DFT results

At the PBEsol on r2SCAN geometries level, germanium interstitial in amorphous Ta$_4$N (initial guess: largest voids, structure relaxed, mean across sites) (remark: the same calculation in r2SCAN missed its lab check; a learned potential made the glass; other atoms move most in some hops; single hops understate the barrier to diffusion) shows a lowest barrier for a single hop of 2.05 eV and a solution energy at the saddle point of the lowest-barrier hop, relative to bulk Ge of 0.87 eV.
At the r2SCAN level, palladium interstitial in amorphous W$_{64}$B$_{20}$N$_{16}$ (initial guess: largest voids, structure relaxed, mean across sites) (remark: this method missed its lab check; a learned potential made the glass; other atoms move most in some hops; single hops understate the barrier to diffusion) shows a lowest barrier for a single hop of 1.65 eV and a solution energy at the saddle point of the lowest-barrier hop, relative to bulk Pd of 2.43 eV.
At the PBEsol on r2SCAN geometries level, silicon interstitial in amorphous Ta$_{39}$Al$_{14}$N$_{47}$ (initial guess: largest voids, structure relaxed, mean across sites) (remark: the same calculation in r2SCAN missed its lab check; a learned potential made the glass; some hops end in hardly any well; single hops understate the barrier to diffusion) shows a lowest barrier for a single hop of 1.15 eV and a solution energy at the saddle point of the lowest-barrier hop, relative to bulk Si of 2.51 eV.
According to PBEsol on r2SCAN geometries, silver interstitial in amorphous Ru$_{72}$B$_{28}$ (initial guess: largest voids, structure relaxed, mean across sites) (remark: the same calculation in r2SCAN missed its lab check; a learned potential made the glass; single hops understate the barrier to diffusion) has a lowest barrier for a single hop of 2.09 eV.
According to PBEsol on r2SCAN geometries, hafnium interstitial in amorphous ZrB$_2$ (initial guess: largest voids, structure relaxed, mean across sites) (remark: the same calculation in r2SCAN missed its lab check; a learned potential made the glass; other atoms move most in some hops; the glass settled further at some sites; single hops understate the barrier to diffusion) has a lowest barrier for a single hop of 4.17 eV and a solution energy at the saddle point of the lowest-barrier hop, relative to bulk Hf of 4.14 eV.
According to RPBE on r2SCAN geometries, antimony interstitial in amorphous Ta$_{40}$W$_{35}$Si$_{25}$ (initial guess: largest voids, structure relaxed, mean across sites) (remark: the same calculation in r2SCAN missed its lab check; a learned potential made the glass; single hops understate the barrier to diffusion) has a lowest barrier for a single hop of 1.72 eV.
At the r2SCAN level, an extra Hf atom in amorphous Ta39Al14N47 (relaxed from the largest voids, mean over sites) (remark: this method missed its lab check; a learned potential made the glass; single hops understate the barrier to diffusion) shows a lowest barrier for a single hop of 2.35 eV and a solution energy at the saddle point of the lowest-barrier hop, relative to bulk Hf of 2.32 eV.
According to RPBE on r2SCAN geometries, tin interstitial in amorphous Mo$_2$C (initial guess: largest voids, structure relaxed, mean across sites) (remark: the same calculation in r2SCAN missed its lab check; a learned potential made the glass; single hops understate the barrier to diffusion) has a lowest barrier for a single hop of 1.88 eV and a solution energy at the saddle point of the lowest-barrier hop, relative to bulk Sn of 4.13 eV.
According to PBEsol on r2SCAN geometries, tungsten interstitial in amorphous Ta$_{39}$Al$_{14}$N$_{47}$ (initial guess: largest voids, structure relaxed, mean across sites) (remark: the same calculation in r2SCAN missed its lab check; a learned potential made the glass; single hops understate the barrier to diffusion) has a lowest barrier for a single hop of 1.26 eV and a solution energy at the saddle point of the lowest-barrier hop, relative to bulk W of 3.33 eV.
According to r2SCAN, boron interstitial in amorphous W$_{50}$Si$_{20}$N$_{30}$ (initial guess: largest voids, structure relaxed, mean across sites) (remark: this method missed its lab check; a learned potential made the glass; the glass settled further at some sites; some hops end in hardly any well; single hops understate the barrier to diffusion) has a lowest barrier for a single hop of 1.02 eV and a solution energy at the saddle point of the lowest-barrier hop, relative to bulk B of 1.11 eV.
At the PBEsol on r2SCAN geometries level, an extra Y atom in amorphous Ta4N (relaxed from the largest voids, mean over sites) (remark: the same calculation in r2SCAN missed its lab check; a learned potential made the glass; single hops understate the barrier to diffusion) shows a lowest barrier for a single hop of 2.68 eV and a solution energy at the saddle point of the lowest-barrier hop, relative to bulk Y of 3.81 eV.
According to PBEsol on r2SCAN geometries, an extra Ta atom in amorphous Ti35Al15N50 (relaxed from the largest voids, mean over sites) (remark: the same calculation in r2SCAN missed its lab check; a learned potential made the glass; single hops understate the barrier to diffusion) has a lowest barrier for a single hop of 2.04 eV and a solution energy at the saddle point of the lowest-barrier hop, relative to bulk Ta of 1.88 eV.
According to PBEsol on r2SCAN geometries, an extra Be atom in amorphous Ti37Al27C36 (relaxed from the largest voids, mean over sites) (remark: the same calculation in r2SCAN missed its lab check; a learned potential made the glass; the glass settled further at some sites; some hops end in hardly any well; single hops understate the barrier to diffusion) has a lowest barrier for a single hop of 0.95 eV and a solution energy at the saddle point of the lowest-barrier hop, relative to bulk Be of 0.93 eV.
According to RPBE on r2SCAN geometries, yttrium interstitial in amorphous W$_2$C (initial guess: largest voids, structure relaxed, mean across sites) (remark: the same calculation in r2SCAN missed its lab check; a learned potential made the glass; other atoms move most in some hops; single hops understate the barrier to diffusion) has a lowest barrier for a single hop of 3.02 eV and a solution energy at the saddle point of the lowest-barrier hop, relative to bulk Y of 3.40 eV.
According to r2SCAN, rhenium interstitial in amorphous TaB$_2$ (initial guess: largest voids, structure relaxed, mean across sites) (remark: this method missed its lab check; a learned potential made the glass; the glass settled further at some sites; other atoms move most in some hops; single hops understate the barrier to diffusion) has a lowest barrier for a single hop of 2.73 eV and a solution energy at the saddle point of the lowest-barrier hop, relative to bulk Re of 2.98 eV.
At the RPBE on r2SCAN geometries level, yttrium interstitial in amorphous Ti$_{38}$B$_{25}$N$_{37}$ (initial guess: largest voids, structure relaxed, mean across sites) (remark: the same calculation in r2SCAN missed its lab check; a learned potential made the glass; other atoms move most in some hops; single hops understate the barrier to diffusion) shows a lowest barrier for a single hop of 2.71 eV and a solution energy at the saddle point of the lowest-barrier hop, relative to bulk Y of 1.80 eV.
At the PBEsol on r2SCAN geometries level, beryllium interstitial in amorphous Ru$_{50}$Zr$_{50}$ (initial guess: largest voids, structure relaxed, mean across sites) (remark: the same calculation in r2SCAN missed its lab check; a learned potential made the glass; some hops end in hardly any well; single hops understate the barrier to diffusion) shows a lowest barrier for a single hop of 1.15 eV.
According to PBEsol on r2SCAN geometries, an extra Re atom in amorphous Ti42Si8N50 (relaxed from the largest voids, mean over sites) (remark: the same calculation in r2SCAN missed its lab check; a learned potential made the glass; the glass settled further at some sites; single hops understate the barrier to diffusion) has a lowest barrier for a single hop of 1.68 eV and a solution energy at the saddle point of the lowest-barrier hop, relative to bulk Re of 2.30 eV.
At the r2SCAN level, an extra Zn atom in amorphous Ta50N32O18 (relaxed from the largest voids, mean over sites) (remark: this method missed its lab check; a learned potential made the glass; the glass settled further at some sites; single hops understate the barrier to diffusion) shows a lowest barrier for a single hop of 1.04 eV and a solution energy at the saddle point of the lowest-barrier hop, relative to bulk Zn of 1.90 eV.
According to r2SCAN, gallium interstitial in amorphous Pd$_{80}$Si$_{20}$ (initial guess: largest voids, structure relaxed, mean across sites) (remark: this method missed its lab check; a learned potential made the glass; other atoms move most in some hops; single hops understate the barrier to diffusion) has a lowest barrier for a single hop of 0.80 eV.
At the r2SCAN level, tungsten interstitial in amorphous Ni$_{50}$Zr$_{50}$ (initial guess: largest voids, structure relaxed, mean across sites) (remark: this method missed its lab check; a learned potential made the glass; single hops understate the barrier to diffusion) shows a lowest barrier for a single hop of 1.23 eV.
At the RPBE on r2SCAN geometries level, an V atom inserted into amorphous Ni$_{55}$W$_{45}$ (initial guess: largest voids, structure relaxed, mean across sites) (remark: the same calculation in r2SCAN missed its lab check; a learned potential made the glass; single hops understate the barrier to diffusion) shows a lowest barrier for a single hop of 2.28 eV.
At the PBEsol on r2SCAN geometries level, lanthanum interstitial in amorphous W$_{39}$Si$_{23}$N$_{38}$ (initial guess: largest voids, structure relaxed, mean across sites) (remark: the same calculation in r2SCAN missed its lab check; a learned potential made the glass; the glass settled further at some sites; some hops end in hardly any well; single hops understate the barrier to diffusion) shows a lowest barrier for a single hop of 3.65 eV.
At the r2SCAN level, tin interstitial in amorphous W$_{64}$B$_{20}$N$_{16}$ (initial guess: largest voids, structure relaxed, mean across sites) (remark: this method missed its lab check; a learned potential made the glass; a lower path may be missing; other atoms move most in some hops; single hops understate the barrier to diffusion) shows a lowest barrier for a single hop of 3.34 eV.